First-principles data

With r2SCAN ΔSCF on r2SCAN+rVV10 geometries, we obtain for a C atom (in C5H4; bonded to 2 C, and to 2 Mo of the surface) of the adsorbed product of the step C5H5* → C5H4* + H* (earlier: Cp is adsorbed alone) on pristine molybdenum (110) substrate (adsorbed at an areal density of 0.89/nm²) (remark: not checked against measurements; the product may have lower forms) a core-level C 1s binding-energy shift (relative to C bonded to H and 2 C in gaseous CpH, 1.35 and 1.46 Å from its heavy neighbours, after adding the adsorbate-free surface's work function) of -1.81 eV, an initial-state part of the C 1s shift (relative to C bonded to H and 2 C in gaseous CpH, 1.35 and 1.46 Å from its heavy neighbours, after adding the adsorbate-free surface's work function) of 1.64 eV and a final-state (screening) part of the C 1s shift (relative to C bonded to H and 2 C in gaseous CpH, 1.35 and 1.46 Å from its heavy neighbours, after adding the adsorbate-free surface's work function) of -3.45 eV.
Calculations on gaseous AlMe2I (name: iododimethylaluminium) with ωB97M-V//ωB97X-D3(BJ) (remark: not checked against measurements) yield an adiabatic electron affinity of 0.47 eV and an anion vertical detachment energy of 1.39 eV.